With anisotropic Eliashberg theory in PBEsol, we obtain for tetragonal LiTi2Zn2Al [P4/mmm] a superconducting temperature by anisotropic Eliashberg theory of 0.0 K.